Lu2Cu2In intermetallic in #127 by HSE06 -> calculated band gap 0.00 eV